[r²SCAN+D4] orthorhombic RhTe3 (space group Pnma, #62): density = 7.22 g/cm³, energy above competing phases = 67 meV/atom, states at Fermi level = 0.34 per eV per atom
[DFT-r2SCAN] ThPtGe (space group P63mc): density = 12.66 g/cm³, cohesive energy = 6.37 eV/atom, states at Fermi level = 0.218 per eV per atom
[r²SCAN+rVV10] monoclinic Sc2Ta4O2Se11 (space group C2/m, #12): density = 6.49 g/cm³, energy above competing phases = 66 meV/atom, cohesive energy = 5.48 eV/atom
[DFT-r2SCAN] B1 BaO: density = 5.98 g/cm³, energy above competing phases = -511 meV/atom, cohesive energy = 5.20 eV/atom; vs measured: density 5.992 g/cm³ (rock salt, 298 K, X-ray density), cohesive energy 983 kJ/mol (298.15 K, enthalpy of atomisation at 298 K)